Calculated properties

At the SOGGA11 level, rhombohedral Ni<sub>2</sub>Ru<sub>6</sub>Sc<sub>3</sub>Mg (R3m) (on the lattice of YSc3Ru6Ni2) shows a mean density of states in a window of roughly ±0.4 eV centred on E<sub>F</sub> of 0.945 states/eV per atom.
According to hybrid DFT (HSE06), orthorhombic NbB<sub>4</sub> (Immm) has a mean density of states in a window of roughly ±0.2 eV centred on E<sub>F</sub> of 0.240 states/eV per atom, a VRH shear modulus G of 210.6 GPa, a VRH-averaged elastic modulus E of 497.1 GPa, a VRH Poisson's ratio of 0.180, a polycrystalline longitudinal elastic wave velocity v<sub>l</sub> of 10.36 km/s and a transverse acoustic velocity v<sub>T</sub> in polycrystalline form of 6.472 km/s.
According to PBEsol+U, Sr2CrTaO6 (I4/m) (remark: not the ground state) has a magnetic moment of 0.30 Bohr magnetons per atom.
According to SevenNet-l3i5 (machine-learned potential), rhombohedral TaSi<sub>3</sub>C<sub>4</sub> (R3m) has a formation energy from the elements of -0.13 eV per atom.